Computed values

Task: estimate the r²SCAN result for monoclinic MoNa2Te4O12 (C2/c, no. 15).
Answer: average QTAIM charge of Na 0.89 e, average QTAIM charge of Mo 2.83 e, average QTAIM charge of Te 2.41 e and average QTAIM charge of O -1.19 e

Task: estimate the r²SCAN+U result for tetragonal HfGeMoO6 (P42nm, no. 102).
Answer: average QTAIM charge of Hf 2.75 e, average QTAIM charge of Ge 2.56 e, average QTAIM charge of Mo 2.40 e and average QTAIM charge of O -1.28 e